ZrTi2N3 (C2/c) | r2SCAN | density ρ 6.064 g/cc | mean NN distance 2.138 Å | lattice parameter a 5.354 Å | unit-cell parameter b 9.284 Å | c lattice constant 5.347 Å | conventional unit-cell parameter β 109.3 deg
hexagonal SbBN2 (P-6m2) | rVV10 | density ρ 5.322 g/cc | mean NN distance 1.953 Å | lattice parameter a 3.382 Å | c lattice constant 5.059 Å | mean distance d_avg of the 3 nearest atoms from the Sb site 1.953 Å
Y3ScP4 (Pm-3m) | r2SCAN | density ρ 4.113 g/cc | mean NN distance 2.801 Å | lattice parameter a 5.603 Å | mean distance d_avg of the 6 nearest atoms from the Sc site 2.801 Å
TaWO4 (Cmmm) | PBEsol | density ρ 10.45 g/cc | mean NN distance 1.995 Å | lattice parameter a 7.005 Å | unit-cell parameter b 7.048 Å | c lattice constant 2.760 Å | mean distance d_avg of the 6 nearest atoms from the Ta site 2.043 Å